ordered In₀.₅Al₀.₅Sb [R3m], Pb_Al, 1 in 7 by PBEsol (remark: doubtful) → energy of substitution 0.8 eV
Ga₅Al₂PAs₆ [Cm], Si_Al (site 2 of 2), 1 in 6 by r2SCAN+rVV10 (remark: doubtful: it includes the strain energy of another functional's geometry) → energy of substitution 2.2 eV
pyrite-type gold diantimonide, Bi_Sb, 1 in 16 by PBEsol → energy of substitution 0.1 eV
GaAl₂PAs₂ [Cm], Te_P, 1 in 6 by PET-OMAD-S (machine-learned potential) → energy of substitution 0.5 eV
Hf2CSn MAX phase [P63/mmc], In substituting for Sn, 1 in 8 by LDA (remark: doubtful: it includes the strain energy of another functional's geometry) → energy of substitution 0.2 eV
CaF2-type cobalt disilicide, Mn_Co, 1 in 8 by PBE → energy of substitution 1.3 eV
ordered Ga₀.₇₅Al₀.₂₅Sb [P3m1], Ge_Sb (site 1 of 4), 1 in 16 by PBEsol (remark: doubtful: it includes the strain energy of another functional's geometry) → energy of substitution 0.4 eV
ordered ZnSe₀.₅Te₀.₅ [P3m1], I_Te, 1 in 9 by SevenNet-l3i5+D3(BJ) (machine-learned potential) → energy of substitution -0.5 eV
ordered MgS₀.₇₅Te₀.₂₅ [P3m1], Sb_Te, 1 in 4 by SevenNet-l3i5 (machine-learned potential) → energy of substitution 1.5 eV
iron thiogallate (FeGa₂S₄), Sb_Fe in a sheet, 1 in 4 by PBEsol → energy of substitution 0.7 eV
KNi₂Se₂ [I4/mmm], Al_Ni, 1 in 10 by PET-OMat-S (machine-learned potential) → energy of substitution -1.0 eV
orthorhombic perovskite lanthanum scandate, Sr_La, 1 in 8 by LDA (remark: doubtful: it includes the strain energy of another functional's geometry) → energy of substitution 3.7 eV
RbAgO [I4/mmm], Pb_Ag, 1 in 12 by r²SCAN (remark: doubtful: it includes the strain energy of another functional's geometry) → energy of substitution 0.4 eV
Ti2CGe MAX phase [P63/mmc], Mo substituting for Ti, 1 in 16 by PBE (remark: doubtful) → energy of substitution 1.1 eV
Ta₂PdS₆ [C2/m], Sb_S (site 1 of 3), 1 in 18 by LDA (remark: doubtful: it includes the strain energy of another functional's geometry) → energy of substitution 2.2 eV
beta-Ti3Au [Pm-3n], Cu substituting for Au, 1 in 8 by PET-OMat-S (machine-learned potential) → energy of substitution 1.3 eV
IrPtNi₂Si₄ [Pm], Ag_Ni (site 2 of 2), 1 in 8 by r²SCAN → energy of substitution 2.1 eV
Pb3SnS4 [P4/mmm], Tl substituting for Sn, 1 in 4 by PBEsol → energy of substitution 0.3 eV
tetragonal LaC2 [I4/mmm], Ce substituting for La, 1 in 8 by MACE-MPA-0 (machine-learned potential) → energy of substitution 0.2 eV
ruthenium aluminide (RuAl) [P4/mmm], Ge_Al, under -2.4% of biaxial strain in the (001) plane, 1 in 16 by PBE (remark: doubtful: it includes the strain energy of another functional's geometry) → energy of substitution 0.6 eV
AuCu₃OS [R3m], Se_S, 1 in 4 by PBE → energy of substitution 0.5 eV
ordered SnS₁.₂₅Se₀.₇₅ [P1], Sb_S (site 5 of 5), 1 in 10 by r2SCAN+D3(BJ) (remark: doubtful: it includes the strain energy of another functional's geometry) → energy of substitution 2.2 eV
Be₈Cu₂MgCd [P-4m2], Au_Cu, 1 in 8 by PBE → energy of substitution -0.4 eV
Si₅C [I-4m2], B_C, 1 in 5 by r²SCAN (remark: doubtful: it includes the strain energy of another functional's geometry) → energy of substitution -0.6 eV